We ran ωB97M-V//r2SCAN+rVV10 on the reaction O-H* + AlCl3 → O-AlCl2* + HCl (first ligand exchange) on hydroxylated wurtzite ZnO(101̄0) with 3.0 terminal OH, 3.0 bridging OH and 3.0 H₂O per nm² (lateral cell area of 1.34 nm²) (remark: not checked against measurements; other bonds change too) and found that its pre-reaction adsorption energy, negative when bound is -2.73 eV, its overall reaction energy, from separated reactants to separated products is -1.84 eV, its reaction energy to the adsorbed product state, referenced to the separated reactants, before desorption is -2.13 eV and its energy required to desorb the gaseous product is 0.28 eV.
We ran RPBE//r2SCAN+rVV10 on the reaction SiCl4 → SiCl3* + Cl* (dissociative adsorption) on clean (0001) surface of Co (lateral cell area of 0.84 nm²) (remark: not checked against measurements) and found that its pre-reaction adsorption energy, negative when bound is 0.43 eV and its E_rxn at the most stable site found (product vs. separated reactants) is -0.57 eV.
When the reaction O-Zr(NMe2)3* + H2O → O-Zr(NMe2)2(OH)* + HNMe2 (co-reactant's ligand exchange; following O-H* + Zr(NMe2)4 → O-Zr(NMe2)3* + HNMe2; the grafted Zr is bonded to two O and one OH of the surface) on hydroxylated monoclinic HfO₂(001), with 7.6 bridging OH per nm² (lateral cell size 1.06 nm²) is calculated with rev-vdW-DF2//r2SCAN+rVV10 (remark: not checked against measurements), the reactant Ead (negative for exothermic adsorption) is -0.89 eV, the energy of the separated products relative to the separated reactants is -0.41 eV, the E(separated products) − E(separated reactants) at the best site found is -0.98 eV, the ΔE_rxn from separated reactants to products still adsorbed on the surface is -1.33 eV and the ΔE_des (gaseous product) is 0.93 eV.
When the etch step *Ga + *PH2 + HCl(g) → *Ga-Cl + PH3(g) (HCl turning PH2 into PH3; once the site has reacted with 2 HCl) on GaP(110) at zero adsorbate coverage (A = 1.25 nm² per surface cell) is calculated with RPBE//r2SCAN+rVV10 (remark: not checked against measurements), the binding energy of the reactant on the surface before reaction (negative if bound) is 0.14 eV, the net reaction energy including product desorption, relative to the separated reactants is 0.19 eV, the E_rxn at the best site found, isolated reactants to isolated products is -0.85 eV and the reaction energy to the adsorbed products, referenced to the separated reactants, excluding desorption is 0.15 eV.
We ran rev-vdW-DF2//r2SCAN+rVV10 on the reaction O-Si(SiCl3)Cl2* + NH3 → O-SiCl2(NH2)* + SiHCl3 (co-reactant's ligand exchange; following O-H* + Si2Cl6 → O-Si(SiCl3)Cl2* + HCl; the grafted Si is bonded to one O of the surface; SiCl3 = trichlorosilyl) on (101)-oriented alpha-cristobalite SiO₂ with a silanol number of 4.9 OH/nm2 (all single silanols) (lateral cell size 1.63 nm²) (remark: not checked against measurements) and found that its reactant Ead (negative for exothermic adsorption) is -0.63 eV, its energy of the separated products relative to the separated reactants is -0.40 eV, its E(separated products) − E(separated reactants) at the best site found is -0.75 eV, its ΔE_rxn from separated reactants to products still adsorbed on the surface is -0.87 eV and its ΔE_des (gaseous product) is 0.47 eV.
When the etch step (*N)SiF3 + H2O(g) → *NH + SiF3(OH)(g) (H2O breaking the last Si-N back bond; once the site has reacted with 2 HF) on amorphous Si3N4 with 4.3 NH2 and 4.3 NH per nm² (at the Si that starts bonded to F at 1.57, F at 1.58, F at 1.59 and N at 1.68 Å, whose 1.68 Å bond breaks, 1.16 nm² cell) is calculated with r2SCAN+rVV10 (remark: not checked against measurements; one patch of a glass that a learned potential made; one site of one small amorphous model; the reference surface relaxed to a lower form; the surface is metastable, as it has a lower form), the initial-state adsorption energy Ead (negative for binding) is -0.66 eV.
We ran ωB97M-V//r2SCAN+rVV10 on the etch step NF3(g) → 2 F (each on 1 Ti) + NF (on 1 O), with the surface's Ti-O and Ti-O parted (NF3 breaking its N-F bond) on bare anatase TiO2(001) (1.28 nm² cell) (remark: not checked against measurements; the surface is metastable, as it has a lower form) and found that its binding energy of the reactant on the surface before reaction (negative if bound) is -0.35 eV and its ΔE_rxn (separated reactants → product) is -4.96 eV.
We ran HSE06-D3(BJ)//r2SCAN+rVV10 on the etch step F2(g) → F (on a further Si) + F (on the site's neighbour Ge and the site's own Si), with the surface's Ge-Si (the named bond) parted (the first reaction of F2 near the Si-Ge back bond of (*Ge)(*Si)(*SiF)SiF; Ge in place of one of the site's Si neighbours) on Si(100)-(2×1), with one F on each dimer atom (1.18 nm² cell) (remark: not checked against measurements) and found that its initial-state adsorption energy Ead (negative for binding) is 0.01 eV and its ΔE (separated reactants → product) is -5.53 eV.
When the etch step (*Ge)GeCl3 + F(g) → *Ge• + GeCl3F(g) (F• breaking the last Ge-Ge back bond; once the site has reacted with 2 Cl2) on Ge(100)(2×1)-Cl, one Cl atop each dimer atom (A = 1.28 nm² per surface cell) is calculated with RPBE//r2SCAN+rVV10 (remark: not checked against measurements; includes the strain of a crowded layer), the binding energy of the reactant on the surface before reaction (negative if bound) is -0.58 eV, the net reaction energy including product desorption, relative to the separated reactants is -6.12 eV, the reaction energy to the adsorbed products, referenced to the separated reactants, excluding desorption is -5.92 eV and the E_des(product) is -0.20 eV.
When the ligand transfer F* + Al(CH3)3 → CH3* + AlF(CH3)2, which hands CH3 to a top Al atom (originally bonded to 2 O and 2 F; already with 2 CH3 in place of as many F) on fluorinated α-Al2O3(0001), with 10.2 F per nm² (1.37 nm² cell) is calculated with r2SCAN+rVV10 (remark: not checked against measurements; the starting surface has a lower form), the binding energy of the reactant on the surface before reaction (negative if bound) is -1.16 eV and the reaction energy to the adsorbed products, referenced to the separated reactants, excluding desorption is 0.54 eV.
We ran rev-vdW-DF2//r2SCAN+rVV10 on the ligand transfer F* + SiCl4 → Cl* + SiFCl3, which hands Cl to the added Zr atom (originally bonded to 6 F; already with 2 Cl in place of as many F) on (100) surface of β-ZrF₄ with one ZrF₄ unit added (A = 1.54 nm² per surface cell) (remark: not checked against measurements) and found that its binding energy of the reactant on the surface before reaction (negative if bound) is -0.39 eV, its reaction energy to the adsorbed products, referenced to the separated reactants, excluding desorption is 0.08 eV and its energy change of reaction at infinite separation of reactants and products, using the lowest-energy form of the surface found is -0.23 eV.
When the reaction H2(g) + Cl* → H* + HCl(g) (exchange with a surface group; the molecule's H atom bonds to the surface group's Cl atom, and the rest of the molecule stays on the surface) at a surface Al atom on otherwise clean AlSb(110) (a neighbouring Sb bears H, 1.61 nm² cell) is calculated with ωB97M-V//r2SCAN+rVV10 (remark: not checked against measurements; that state lies past the path's highest saddle), the pre-reaction adsorption energy, negative when bound is -0.16 eV.
When the reaction B(C2H5)3(g) → B(C2H5)2* + C2H5* (dissociative adsorption; B(C2H5)2 goes to the N rest atom and C2H5 to the Ga adatom) at an adatom and the nearest rest atom (bare Ga and bare N) on Ga-adatom-stabilized clean GaN(0001̄)-(2×2) surface (lateral cell area of 1.05 nm²) is calculated with r2SCAN+rVV10 (remark: not checked against measurements), the pre-reaction adsorption energy, negative when bound is -1.12 eV and the reaction energy ΔE, separated reactants → product is -3.17 eV.
When the reaction AsH2C(CH3)3(g) + Cl* → AsHC(CH3)3* + HCl(g) (exchange with a surface group; the molecule's H atom bonds to the surface group's Cl atom, and the rest of the molecule stays on the surface) at a surface In atom on otherwise clean InP(001)-2×4 with mixed dimers (a neighbouring P bears H, 2.77 nm² cell) is calculated with RPBE//r2SCAN+rVV10 (remark: not checked against measurements), the reactant Ead (negative for exothermic adsorption) is 0.02 eV, the energy of the separated products relative to the separated reactants is 1.42 eV, the ΔE_rxn from separated reactants to products still adsorbed on the surface is 1.46 eV and the ΔE_des (gaseous product) is -0.04 eV.
We ran HSE06-D3(BJ)//r2SCAN+rVV10 on the reaction Ga(CH3)3(g) → Ga(CH3)2* + CH3* (dissociative adsorption; Ga(CH3)2 goes to the N atom and CH3 to the B atom) at two bonded surface atoms (bare B and bare N) on clean GaN (101̄0) facet (lateral cell area of 1.32 nm²) (remark: not checked against measurements) and found that its pre-reaction adsorption energy, negative when bound is -1.55 eV and its reaction energy ΔE, separated reactants → product is -1.34 eV.
When the reaction O-TiCl3* + H2O → O-TiCl2(OH)* + HCl (co-reactant's ligand exchange; following O-H* + TiCl4 → O-TiCl3* + HCl; the grafted Ti is bonded to two O and one OH of the surface) on amorphous Ta2O5 with 4.7 OH per nm² (1.27 nm² cell) is calculated with HSE06-D3(BJ)//r2SCAN+rVV10 (remark: not checked against measurements; one patch of a glass that a learned potential made), the reactant Ead (negative for exothermic adsorption) is -0.88 eV, the energy of the separated products relative to the separated reactants is 0.31 eV, the E(separated products) − E(separated reactants) at the best site found is 0.09 eV, the ΔE_rxn from separated reactants to products still adsorbed on the surface is -0.17 eV and the ΔE_des (gaseous product) is 0.48 eV.
We ran ωB97M-V//r2SCAN+rVV10 on the reaction O-H* + Ga(tBu)3 → O-Ga(tBu)2* + isobutane (first ligand exchange) on hydroxylated β-Ga₂O₃(010) with 5.8 terminal and 5.8 bridging OH/nm² (lateral cell area of 1.37 nm²) (remark: not checked against measurements) and found that its pre-reaction adsorption energy, negative when bound is -1.26 eV, its overall reaction energy, from separated reactants to separated products is -2.18 eV, its energy of the separated products relative to the separated reactants, at the best site found is -2.44 eV, its reaction energy to the adsorbed product state, referenced to the separated reactants, before desorption is -2.55 eV and its energy required to desorb the gaseous product is 0.37 eV.
We ran HSE06-D3(BJ)//r2SCAN+rVV10 on the etch step (*C)2(*CH)CH + H2O(g) → (*C)2CH(OH) + *CH2 (H2O breaking the C-C dimer bond) on diamond(100)(2×1) with a single H on every dimer atom (1.01 nm² slab model) (remark: not checked against measurements) and found that its initial-state adsorption energy Ead (negative for binding) is -0.12 eV and its ΔE (separated reactants → product) is 1.68 eV.
When the reaction N-AlMe2* + H → N-AlMe(CH2)* + H2 (hydrogen abstraction by a radical; following N-H* + AlMe3 → N-AlMe2* + CH4; the grafted Al is bonded to one N and one NH2 of the surface) on AlN(10-10), with one NH2 on each top Al and one H on each top N (0.93 nm² cell) is calculated with rev-vdW-DF2//r2SCAN+rVV10 (remark: not checked against measurements), the reactant Ead (negative for exothermic adsorption) is -0.33 eV.
When the reaction Si2H6 → SiH3* + SiH3* (dissociative adsorption) on clean (111) surface of Al (lateral cell area of 1.10 nm²) is calculated with r2SCAN+rVV10 (remark: not checked against measurements), the pre-reaction adsorption energy, negative when bound is -0.29 eV and the E_rxn at the most stable site found (product vs. separated reactants) is -0.35 eV.
We ran r2SCAN+rVV10 on the etch step F2(g) → F (on a further Ge and a further Si) + F (on the site's own Si), with the surface's Ge-Si parted (the first reaction of F2 near the Si-Ge dimer bond of (*Ge)2(*GeF)SiF) on Si₀.₅Ge₀.₅(100)-(2×1) with one F per dimer atom (near the site: one Ge atom starts bonded to F at 1.74, Si at 2.40, Si at 2.41, Si at 2.46 Å, 1.22 nm² cell) (remark: not checked against measurements; one random arrangement of the alloy) and found that its binding energy of the reactant on the surface before reaction (negative if bound) is -0.22 eV and its ΔE_rxn (separated reactants → product) is -6.94 eV.
We ran ωB97M-V//r2SCAN+rVV10 on the reaction ZnEt2 → ZnEt* + Et* (dissociative adsorption) on InAs(110) surface, no adsorbates or surface termination groups (lateral cell area of 1.57 nm²) (remark: not checked against measurements) and found that its pre-reaction adsorption energy, negative when bound is -1.02 eV, its reaction energy ΔE, separated reactants → product is -1.27 eV and its E_rxn at the most stable site found (product vs. separated reactants) is -1.40 eV.
We ran RPBE//r2SCAN+rVV10 on the ligand transfer F* + GeCl4 → Cl* + GeFCl3, which hands Cl to the added Al atom (originally bonded to 5 F) on α-AlF₃(011̄2) with one extra AlF₃ formula unit (A = 1.92 nm² per surface cell) (remark: not checked against measurements) and found that its binding energy of the reactant on the surface before reaction (negative if bound) is 0.36 eV, its reaction energy to the adsorbed products, referenced to the separated reactants, excluding desorption is 0.73 eV and its energy change of reaction at infinite separation of reactants and products, using the lowest-energy form of the surface found is 0.40 eV.
When the etch step CCl4(g) → CCl3 (on 2 Ti) + Cl (on 1 Ti), where the CCl3 is held only through its Cl, with no bond from its C to the surface (CCl4 breaking its C-Cl bond) on TiC(100) at zero adsorbate coverage (A = 1.21 nm² per surface cell) is calculated with rev-vdW-DF2//r2SCAN+rVV10 (remark: not checked against measurements), the binding energy of the reactant on the surface before reaction (negative if bound) is -0.63 eV, the ΔE_rxn (separated reactants → product) is -0.30 eV and the ΔE of the same dissociation (separated reactants → most stable product found, not necessarily bonded as written) is -0.83 eV.
We ran RPBE//r2SCAN+rVV10 on the reaction PH2C(CH3)3(g) → PHC(CH3)3* + H* (dissociative adsorption; PHC(CH3)3 goes to the Ga atom and H to the As atom) at the two atoms of one dimer (bare Ga and bare As) on clean GaAs(001)-c(4×4)α (the dimer is the middle one of its block, 1.28 nm² cell) (remark: not checked against measurements) and found that its pre-reaction adsorption energy, negative when bound is -0.32 eV and its reaction energy ΔE, separated reactants → product is 0.28 eV.
When the reaction SiH3CH3(g) → SiH2CH3* + H* (dissociative adsorption; SiH2CH3 goes to the P atom and H to the Ge atom) at the two atoms of one dimer (bare Ge and bare P) on bare germanium (001) wafer surface, 2×1 reconstructed (lateral cell area of 2.56 nm²) is calculated with HSE06-D3(BJ)//r2SCAN+rVV10 (remark: not checked against measurements; its electronic state is in doubt), the pre-reaction adsorption energy, negative when bound is -0.55 eV and the reaction energy ΔE, separated reactants → product is -1.63 eV.